Formula, Symmetry, System, expt., Functional, Remark, Least direct gap by G0W0 from r2SCAN [eV], Excess of the least direct gap over the band gap by G0W0 from r2SCAN [eV]
Dy₂O₂S, "P-3m1, No. 164", -, -, G₀W₀@r2SCAN, 4f levels left out, 4.93, 0.10
33R-SiC, "R3m, No. 160", start: r²SCAN, "SiC (3C, F-43m): smallest direct gap 5.8 eV (X5v-X1c critical point transition, assigned with band calculation, reflectivity)", G₀W₀@r2SCAN, -, 4.97, 1.32
ordered Ba₀.₅Ca₀.₅Be₂N₂, "P4/nbm, No. 125", start: r²SCAN, -, G₀W₀@r2SCAN, -, 3.21, 0.00
ordered InPSe₁.₅S₂.₅, "P2₁, No. 4", start: r²SCAN, -, G₀W₀@r2SCAN, -, 3.56, 0.17